First-principles data

| formula | symmetry | case | method | remark | anisotropic component (A∥ − A_iso)/2 of the ⁹¹Zr hyperfine tensor [MHz] |
|---|---|---|---|---|---|
| monoclinic ZrO2 | - | substitutional calcium impurity at the zirconium site paired with a substitutional tantalum impurity at the zirconium site, charge -2, spin 1/2, about C1 symmetry, nucleus: Zr with 7 O at 2.07 to 2.27 Å, 3.46 Å from the atom with the most spin | HSE06 | hardly checked against measurements for such a metal; the isotropic part lacks core polarization | -0.53 |
| Hf1 O4 Zr1 | Pc | substitutional yttrium impurity at the hafnium site, polar orthorhombic phase, Hf and Zr in alternate (001) planes, charge 0, spin 1/2, about C1 symmetry, nucleus: Zr with 7 O at 2.05 to 2.23 Å, 3.16 Å from the atom with the most spin | PBEsol on HSE06 geometries | a lower, rearranged state exists; the defect's images may have set the spin's place; the isotropic part lacks core polarization | -0.43 |